DFT results

Ti(OiPr)4 adsorbed on bare GaN(10-10), coverage 0.55 per nm², intact by r2SCAN+rVV10 => shortest bond from adsorbate Ti to surface N 2.00 Å, shortest bond from adsorbate O to surface Ga 1.89 Å, largest change in Ti-O bond length on adsorption 0.307 Å, largest change in C-O bond length on adsorption 0.044 Å